Calculations on the recoil ejection of Ga(OH) from the surface of GaAs(110), with one OH on each top Ga and one H on each top As (kick along the outward normal to the group Ga(OH) as a whole, which has 3 Ga-As bonds to the surface and whose Ga lies 1.94 Å below the highest atom, 1.35 nm² cell at 0 K, one trajectory after a recoil of 6.641 eV) with r2SCAN molecular dynamics (remark: may be off, as the trajectory didn't conserve energy well) yield a mag. moment on the Ga(OH) (atomic spheres, 13.3 fs) of 0.00 μB, a mag. moment on the Ga(OH) (atomic spheres, 28.3 fs) of 0.00 μB, a mag. moment on the Ga(OH) (atomic spheres, 44.8 fs) of 0.00 μB, a mag. moment on the Ga(OH) (atomic spheres, 62.8 fs) of 0.00 μB, a mag. moment on the Ga(OH) (atomic spheres, 86.8 fs) of 0.00 μB and a mag. moment on the Ga(OH) (atomic spheres, 118.3 fs) of 0.00 μB.